crystal & system & theory & remark & calculated bandgap shift upon doping, measured between the host-like band edges [eV] \\
\hline
beta-Ga₂O₃ (C2/m) containing 1.6×10²¹ lutetium atoms per cubic centimeter in place of 4.17% of its gallium atoms & uncharged dopants in a regular array, each next to 6 oxygen atoms, r2SCAN lattice as before doping, mirror-only site symmetry, SOC ignored & r2SCAN meta-GGA & the same calculation in HSE06 missed its lab check & 0.155 \\
c-BN:Se (F-43m) with Se_N on 3.12% of N sites, 2.7×10²¹ cm⁻³ & neutral dopants on a regular lattice, r2SCAN cell of the dopant-free crystal, SOC off & r2SCAN meta-GGA & the same calculation in HSE06 missed its lab check & -0.377 \\
Mo-site-doped 2H-MoTe₂ (P63/mmc) with an atomic ratio Re/(Mo + Re) of 3.12% (4.1×10²⁰ cm⁻³) & bulk, supercell with neutral dopants, fixed undoped r2SCAN+rVV10 lattice, Wyckoff site symmetry mm2, spin-orbit coupling omitted & TASK on r²SCAN+rVV10 geometries & not checked against measurements; another form is close in energy, and other methods may prefer it; other states lie between the host-like edges & -0.014 \\
Nb-doped InGaZnO₄ (R3m, 6.25% of In sites, 7.7×10²⁰ cm⁻³) & Ga and Zn in separate layers, periodic neutral dopants, undoped r2SCAN lattice, site symmetry 3m, no SOC & r2SCAN meta-GGA & the same calculation in HSE06 missed its lab check; another form is close in energy, and other methods may prefer it; its carriers are neither clearly free nor bound & 0.016 \\
GaSb (F-43m) with Mg on 6.25% of the Ga sites (1.1×10²¹ cm⁻³) & periodic array of neutral dopants, at the undoped r2SCAN+rVV10 lattice, no spin-orbit coupling & HSE06 on r²SCAN geometries & this method missed its lab check & 0.048 \\
GaAs (F-43m) with F on 6.25% of the As sites (1.4×10²¹ cm⁻³) & periodic array of neutral dopants, at the undoped r2SCAN lattice, site symmetry mm2, no spin-orbit coupling & TASK on r²SCAN geometries & not checked against measurements; the host is distorted throughout the cell; other states lie between the host-like edges & 0.310 \\
F-43m InAs containing 5.6×10²⁰ cm⁻³ of Sb_As defects (3.12% of As sites) & periodic impurity array (q = 0), undoped r2SCAN+rVV10 latt. params., w/o SOC & r2SCAN meta-GGA & the same calculation in HSE06 missed its lab check & 0.010 \\
cubic SrTiO₃:Ta (Pm-3m) with Ta_Ti on 3.7% of Ti sites, 6.2×10²⁰ cm⁻³ & neutral dopants on a regular lattice, r2SCAN cell of the dopant-free crystal, SOC off & TASK on r²SCAN geometries & the same calculation in HSE06 missed its lab check; forms that distort the whole host were lower & 0.086 \\
CdTe (F-43m) with Cl on 6.25% of the Te sites (9.0×10²⁰ cm⁻³) & periodic array of neutral dopants, at the undoped r2SCAN+rVV10 lattice, no spin-orbit coupling & LAK on r²SCAN geometries & the same calculation in HSE06 missed its lab check & -0.165 \\
InP (F-43m) with N on 6.25% of the P sites (1.2×10²¹ cm⁻³) & periodic array of neutral dopants, at the undoped r2SCAN+rVV10 lattice, no spin-orbit coupling & HSE06 on r²SCAN geometries & this method missed its lab check & -0.524 \\
hexagonal wurtzite-phase CdS, space group P6₃mc (No. 186), with Br on 6.25% of the S sites (1.2×10^21 cm^-3) & periodic impurity array (q = 0), undoped r2SCAN+rVV10 latt. params., w/o SOC & TASK on r²SCAN geometries & the same calculation in HSE06 missed its lab check & -0.140 \\
cubic ZnS:Al (F-43m) with Al_Zn on 1.56% of Zn sites, 4.0×10²⁰ cm⁻³ & neutral dopants on a regular lattice, r2SCAN cell of the dopant-free crystal, SOC off & LAK on r²SCAN geometries & the same calculation in HSE06 missed its lab check & -0.009 \\
tellurium-doped 2H-WS₂ (P63/mmc) at a doping concentration of 2.3×10²¹ cm⁻³ (6.25% of S sites) & neutral dopants periodically arranged in the layered bulk, cell fixed to the undoped r2SCAN+rVV10 one, spin-orbit interaction omitted & r²SCAN on r²SCAN+rVV10 geometries & the same calculation in HSE06 missed its lab check; other states lie between the host-like edges & -0.110 \\
bulk BP (F-43m) in which O substitutes for 6.25% of the P (N_O = 2.7×10²¹ cm⁻³) & regular array of uncharged dopant atoms, r2SCAN-optimized cell of the undoped host, site point group 3m, spin-orbit effects omitted & r2SCAN meta-GGA & not checked against measurements; other states lie between the host-like edges & 0.217 \\
ZnO (P63mc) with As on 6.25% of the Zn sites (2.6×10²¹ cm⁻³) & periodic array of neutral dopants, at the undoped r2SCAN lattice, site symmetry m, no spin-orbit coupling & TASK on r²SCAN geometries & the same calculation in HSE06 missed its lab check & 0.361 \\
heavily silicon-doped InAlP₂ (P-4m2) with 12.5% aluminum-site substitution (1.4×10²¹ cm⁻³) & ordered alloy phase, periodic dopants in the neutral charge state, undoped r2SCAN lattice vectors, spin-orbit effects omitted & TASK on r²SCAN geometries & the same calculation in HSE06 missed its lab check; the band edge that is followed isn't the host's outermost in this method & -0.096 \\
F-43m InP containing 6.1×10²⁰ cm⁻³ of As_P defects (3.12% of P sites) & periodic impurity array (q = 0), undoped r2SCAN+rVV10 latt. params., w/o SOC & LAK on r²SCAN geometries & the same calculation in HSE06 missed its lab check & -0.017 \\
P6_3mc ZnO with a substitutional La_Zn concentration of 5.9×10²⁰ cm⁻³ (1.39% of Zn sites) & neutral dopants on a regular lattice, r2SCAN cell of the dopant-free crystal, SOC off & TASK on r²SCAN geometries & the same calculation in HSE06 missed its lab check & 0.010 \\
Se-site-doped 2H-WSe₂ (P63/mmc) with an atomic ratio Te/(Se + Te) of 1% (3.2×10²⁰ cm⁻³) & neutral dopants periodically arranged in the layered bulk, cell fixed to the undoped r2SCAN+rVV10 one, spin-orbit interaction omitted & TASK on r²SCAN+rVV10 geometries & the same calculation in HSE06 missed its lab check & -0.009 \\
Zn₂SnO₄ (P₄₁₂₂) with 25% Ge substitution for Sn (3.1×10²¹ cm⁻³) & neutral dopants on a regular lattice, r2SCAN cell of the dopant-free crystal, SOC off & HSE06 on r²SCAN geometries & this method missed its lab check; other states lie between the host-like edges & -0.052 \\
SiGe (F-43m) with Tl on 1.56% of the Si sites (3.7×10²⁰ cm⁻³) & ordered alloy, periodic array of neutral dopants, at the undoped r2SCAN lattice, no spin-orbit coupling & TASK on r²SCAN geometries & the same calculation in HSE06 missed its lab check & -0.133 \\